Calculations on a free-standing (112) film of 8 cation layers cut from tetragonal (P42/nmc) HfO2 (indexed on a 3.6 × 3.6 × 5.2 Å cell, with 5 H2O taken up on each face per 36 Å² cell) with r2SCAN+rVV10 (remark: not checked against measurements; the film left that phase as it relaxed, and what it became depends on the search) yield an avg. M–OH bond length (surface OH, bound to 3 cations) of 2.23 angstrom, an average Bader charge of surface OH bonded to 3 cations of -0.68 e, an average Bader charge of surface H<sub>2</sub>O not bonded to any cation of -0.01 e, a mean surface M–(μ_1-H<sub>2</sub>O) distance of 2.19 angstrom and an average Bader charge of surface H<sub>2</sub>O bonded to 1 cation of -0.01 e. Calculations on a freestanding Hf<sub>0.5</sub>Zr<sub>0.5</sub>O<sub>2</sub> membrane with (110) faces and 8 cation layers, derived from the monoclinic P21/c polymorph (interleaved Hf and Zr planes, top and bottom surfaces each with 5 H<sub>2</sub>O adsorbed per 38 Å² cell) with r2SCAN+rVV10 (remark: not checked against measurements; some molecules are loosely bound and turn easily; sensitive to the arrangement of H) yield an average bond length of OH bonded to 3 cations on the surface with the lower vacuum level of 2.26 angstrom, an avg. Bader charge of 3-fold cation-coordinated OH on the slab face with lower E<sub>vac</sub> of -0.70 e, a mean Bader charge of H2O bound to no cations (at the face with the lower vacuum level) of 0.00 e, an average bond length of H<sub>2</sub>O bonded to 1 cation on the surface with the lower vacuum level of 2.21 angstrom and an average partial charge (Bader) on H<sub>2</sub>O attached to 1 cation on the face where the vacuum level is lower of -0.01 e. With r2SCAN+rVV10, we obtain for an isolated slab with 8 metal-atom layers built from bulk ferroelectric Pca21 ZrO<sub>2</sub> in the (101) orientation (polar axis [001], HF-covered surfaces (3 HF/37 Å² each)) (remark: not checked against measurements; it may have no barrier to the lower form; only metastable) an avg. OH–cation bond length (CN 3, positive polar face) of 2.32 angstrom, a mean Bader charge on OH bonded to 3 cations at the positive polar face of -0.69 e, an average bond length of H<sub>2</sub>O coordinated to 1 cation on the positively polarized surface of 2.29 angstrom and an average net Bader charge of 1-fold cation-coordinated H<sub>2</sub>O at the positive polar surface of 0.04 e.